{"formula": "4H-carborundum", "case": "Y(Si) center, 4H polytype, quasi-cubic (k) Si site, charge -1, no free-carrier scattering, averaged over directions", "xc": "HSE06 (partly with r²SCAN force constants) + T-matrix and Boltzmann transport", "remark": "the same calculation in r2SCAN missed its lab check on dopants that give free carriers; the defect's scattering is probably a little low; rough, as it's largely extrapolated to long waves; from a small supercell, whose images affect the defect strongly", "lattice thermal conductivity at 300 K (1e21 defects/cm³) [W/(m K)]": 55.5}
{"formula": "elementary step CH2C(ads) → CH2(ads) + C(ads) on tetragonal WSi2(112) with Si termination", "xc": "harmonic transition-state theory on RPBE//rev-vdW-DF2", "remark": "the surface itself rearranges; the saddle has no imaginary mode on a rigid slab; the saddle is mainly another motion than the bond's breaking", "log10 of the forward rate constant in s⁻¹ (200 °C)": 0.9, "log10 of the forward rate constant in s⁻¹ (300 °C)": 3.0, "log10 of the forward rate constant in s⁻¹ (400 °C)": 4.5, "log10 of the backward rate constant in s⁻¹ (300 °C, per site at unit coverages)": 7.8}
{"formula": "Ge(001)-2×1:H with one Sb substituent at the partner site of the first atom's dimer", "case": "reaction H* + H* → H2(g) (recombinative desorption) at neighbouring atoms of two dimers in one row (Ge-H and Ge-H), no H on Sb, 2.56 nm² cell", "xc": "transition-state theory on r²SCAN+rVV10", "remark": "this method missed its lab check on barriers", "log10 of the rate constant of crossing the barrier in s⁻¹ (300 °C)": -1.0, "log10 of the rate constant of crossing the barrier in s⁻¹ (400 °C)": 1.1, "log10 of the rate constant of crossing the barrier in s⁻¹ (500 °C)": 2.7}
{"formula": "perovskite SrTiO3 with 1 V_Sr + 1 V_O per 8 f.u.", "case": "lowest arrangement found, stress-free, space group Amm2, pseudocubic axes a ≤ b ≤ c, single domain at 0 K and fixed strain", "xc": "DFT-LDA", "remark": "the same calculation in r2SCAN+rVV10 missed its lab check; functionals disagree on whether it's polar; the cell is polar, so this may be a frozen ferroelectric's response; omits the quantum motion that keeps real SrTiO3 non-polar", "permittivity between fields of ±1 MV/cm (along c)": 135, "polarization induced by 1 MV/cm (along c) [μC/cm²]": 11.85, "energy density stored at 1 MV/cm (along c) [J/cm³]": 4.41}
{"formula": "splitting of SiClCH3* into co-products CH3* and SiCl* on the (111) face of nickel", "xc": "harmonic transition-state theory on RPBE//rev-vdW-DF2", "log10 of the forward rate constant in s⁻¹ (200 °C)": 3.2, "log10 of the forward rate constant in s⁻¹ (300 °C)": 4.7, "log10 of the forward rate constant in s⁻¹ (400 °C)": 5.8, "log10 of the backward rate constant in s⁻¹ (300 °C, per site at unit coverages)": 7.3}
{"formula": "hafnium(IV) silicate", "sg": "No. 141", "case": "V(Si)–V(O), charge -3, spin 1/2, about Cs symmetry, nucleus: Si with 4 O at 1.62 Å, 3.64 Å from the atom with the most spin", "xc": "DD-PBE0 on HSE06 geometries", "remark": "the isotropic part lacks core polarization", "isotropic ²⁹Si hyperfine coupling a [MHz]": -19.5, "axial ²⁹Si hyperfine coupling b (A∥ = a + 2b) [MHz]": -0.95}
{"formula": "OH-terminated m-HfO2(-111) (terminal OH: 2.3 nm⁻², bridging OH: 2.3 nm⁻²)", "case": "Hf atom (in C12H15HfO; bonded to O and 10 C, and to O of the surface) of the adsorbed product of the step O-Hf(MeCp)2(OMe)* + H2O → O-Hf(MeCp)2(OH)* + MeOH (earlier: Hf(MeCp)2Me(OMe) binds at O-H and loses Me as CH4), coverage 0.76 per nm²", "xc": "r²SCAN+rVV10", "remark": "the product may have lower forms", "bond length Hf-O [Å]": 2.10, "shortest bond length Hf-C [Å]": 2.49, "longest bond length Hf-C [Å]": 2.59, "bond length Hf-O (to the surface) [Å]": 1.94, "height above the adsorbate-free surface's top heavy atom [Å]": 1.6}
{"formula": "CH3O on Ru(0001) in the presence of preadsorbed EtCp (1.3 ligands/nm²)", "case": "1.59 nm² cell", "xc": "RPBE//rev-vdW-DF2", "remark": "the same calculation in rev-vdW-DF2 missed its lab check on clean surfaces; the clean surface's cell may differ in width", "change in adsorption energy from the clean surface (positive if weaker) [eV]": 0.26}
{"formula": "nickel monoaluminide", "sg": "No. 221", "case": "under a constant hydrostatic tension of 2 GPa, in tension along [111], other stresses relaxed, stress and strain counted from the hydrostatic state", "xc": "RPBE", "remark": "past the first instability in r2SCAN", "true tensile stress (at 27.5% tensile strain) [GPa]": 18.5, "true tensile stress (at 30% tensile strain) [GPa]": 18.2}
{"formula": "Ag_3 on the (101) face of α-cristobalite SiO2, single silanol number 4.9 OH/nm²", "case": "lowest form found, unreacted with the surface", "xc": "rev-vdW-DF2", "remark": "the same calculation in r2SCAN+rVV10 missed its lab check", "binding energy per atom against isolated adatoms (positive if bound) [eV]": 0.96, "energy to detach one atom as an isolated adatom [eV]": 0.85, "energy per atom relative to the bulk metal [eV]": 1.58, "binding energy per atom against free atoms (positive if bound) [eV]": 1.18}
{"formula": "amorphous In-Ga-Zn oxide (In:Ga:Zn = 2:2:1)", "case": "O atom (neighbours Ga at 1.90 Å (which has 4 O), In at 2.13 Å (4 O), Ga at 2.19 Å (5 O), In at 2.37 Å (6 O); 2.39 Å from the defect) at interstitial H (charge 0; as H on metal; nearest metals In at 2.3 Å, Ga at 2.3 Å, In at 2.4 Å, Ga at 2.4 Å and Ga at 2.9 Å)", "xc": "LAK on r²SCAN geometries", "remark": "a learned potential made the glass; this form is never the stable one in HSE06", "net s spin on the atom (in its PAW sphere) [electrons]": 0.003, "net p spin on the atom (in its PAW sphere) [electrons]": 0.073}
{"formula": "a shorted capacitor of wurtzite AlN (0001) between O-ended IrO2(100) electrodes", "case": "8 cation planes thick, rutile IrO2 strained to fit the film, single domain", "xc": "RPBE on r²SCAN+rVV10 geometries", "remark": "the same calculation in HSE06 missed its lab check; an electrode reconstructed; an interface reacted", "electron barrier (interface that the polarization points away from) [eV]": 3.09, "electron barrier (interface that the polarization points toward) [eV]": 2.84, "hole barrier (interface that the polarization points away from) [eV]": 1.24, "hole barrier (interface that the polarization points toward) [eV]": 1.49}
{"formula": "SiN:H (Si-rich, amorphous, H content 13 at.%, model Si52N56H16)", "case": "reaction Si-N + H2O → Si-OH + H-N of one molecule with one Si-N bond, at one 1.73 Å bond picked as typical, with the attacked Si bonded to 1 H, 2 N and 1 Si, and the leaving N to 3 Si at angles of 108° and 127° to the bond", "xc": "PBE0-D3(BJ) on r²SCAN+rVV10 geometries", "remark": "barely checked against measurements; the glass is a bond-switching model; other bonds change too; probably about 0.2 eV too low, to judge by coupled cluster on molecules; includes the molecule's move from another atom, where it may react more easily; the attacked bond doesn't fully break", "activation barrier (from the molecule's lowest state beside the bond) [eV]": 1.90}
{"formula": "gas-phase reaction CoCp(chd) + H2 → CoH(chd) + CpH", "case": "chd: 1,3-cyclohexadiene", "xc": "PBE0-D3(BJ)", "remark": "not checked against measurements", "reaction enthalpy at 298 K [kJ/mol]": 182.3, "reaction entropy at 298 K and 1 bar [J/(mol K)]": 84}
{"formula": "anatase TiO2/SnO2 (001) superlattice", "case": "3 and 1 cation planes in turn, stress-free, space group P-4m2, the ideal anatase cell's axes a ≤ b", "xc": "PBEsol on r²SCAN+rVV10 geometries", "remark": "not checked against measurements", "mean Born effective charge of O along a [e]": -2.93, "mean Born effective charge of O along b [e]": -2.93, "mean Born effective charge of O along c [e]": -2.62}
{"formula": "alpha-aluminum(III) oxide", "sg": "No. 167", "case": "Ag(i) center", "xc": "r²SCAN with HSE06 band edges", "remark": "a lower state may be missing; the guest may have taken a host atom's site", "zero phonon line (electron capture at charge +2) [eV]": 5.35, "relaxation energy (electron capture at charge +2) [eV]": 1.38, "mean phonon energy (electron capture at charge +2) [meV]": 77, "lower bound on the Huang Rhys factor (electron capture at charge +2)": 18.1, "classical barrier to nonradiative capture (electron capture at charge +2) [eV]": 2.85, "emission width at 300 K (electron capture at charge +2) [eV]": 0.81}
{"formula": "C2 adsorbed on Si-terminated NiSi2(111)", "xc": "rev-vdW-DF2", "remark": "this method missed its lab check", "formation energy (against CH4(g) and H2(g)) [eV]": 4.53}
{"formula": "two-atom system of uncharged Fe and In in free space", "case": "lowest electronic state found, head-on collision, by centre-of-mass energy", "xc": "scalar-relativistic CCSD(T)", "remark": "not checked against measurements; less sure, as one determinant describes the pair poorly", "distance of closest approach (at 10 eV) [Å]": 1.645, "distance of closest approach (at 30 eV) [Å]": 1.388, "distance of closest approach (at 100 eV) [Å]": 1.102}
{"formula": "SiH3(NMe2) adsorbed on bare NiSi(010), in the setting Pnma, whose b is the shortest axis", "case": "coverage 0.89 per nm², intact", "xc": "vdW-DF2", "remark": "the thin slab distorts; the surface is metastable, as it has a lower form", "shortest bond from adsorbate Si to surface Ni [Å]": 2.26}
{"formula": "carbon", "sg": "No. 227", "case": "Na(i) center", "xc": "DD-RSH-CAM", "remark": "the carriers may be the host's own; a lower state may be missing; a further charge may be stable; this method missed its lab check", "highest stable charge [e]": 1, "lowest stable charge [e]": 0.00}
{"formula": "Si(100)-(2×1) surface with every surface dimer terminated by one Cl per atom", "case": "etch step (*Si)2(*SiCl)Si• + BCl3(g) → (*Si)2(*SiCl)SiCl + BCl2(g) (the dangling bond taking Cl from BCl3), 1.18 nm² cell", "xc": "RPBE//r²SCAN+rVV10", "remark": "r2SCAN+rVV10 missed its lab check on barriers; semilocal DFT tends to lower or remove radicals' barriers", "activation barrier (from the adsorbed state) [eV]": 1.19, "transition-state energy (relative to the separated reactants) [eV]": 1.32, "reverse barrier (from the adsorbed products) [eV]": 0.12, "overall barrier (largest rise from any state to a later one, desorption included) [eV]": 1.32}
{"formula": "gas-phase dissociative ionization e⁻ + Rh(Me-amd)(cod) → Rh(cod)⁺ + Me-amd + 2 e⁻", "case": "Me-amd: N,N'-dimethylacetamidinato, cod: 1,5-cyclooctadiene", "xc": "B2GP-PLYP-D3(BJ)//ωB97X-D3(BJ)", "remark": "not checked against measurements", "thermochemical threshold energy at 0 K [eV]": 10.09}
{"formula": "the reaction AlH2(acac)* → AlH2* + acac* on Mo(110)", "case": "acac: acetylacetonate", "xc": "optB88-vdW//rev-vdW-DF2", "remark": "the same calculation in rev-vdW-DF2 missed its lab check; DFT didn't follow the whole path", "activation barrier from the adsorbed reactant [eV]": 0.36, "energy of the transition state relative to the gas-phase reactant [eV]": -3.03}
{"formula": "cubic indium monophosphide", "sg": "No. 216", "case": "Si(P) center", "xc": "r²SCAN+rVV10", "Bader charge of the Si atom (defect charge 0) [e]": -0.41, "Bader charge of the Si atom (defect charge -1) [e]": -0.45}